Calculated properties

According to MACE-MPA-0 (machine-learned potential), SrNbAsO₆ (P312, no. 149) has a modulus of rigidity (Hill average) of 40.10 GPa, a Young's modulus E in the Hill approximation of 105.2 GPa, a C11 of 202.3 GPa, a C12 of 103.3 GPa, a C13 of 44.89 GPa and a C33 of 111.4 GPa. According to PET-MAD-S 1.6+D3(BJ) (machine-learned potential), TaNbO₅ (Pm, no. 6) (at 6 gigapascals) has a cell volume per atom of 13.1 Å³/atom.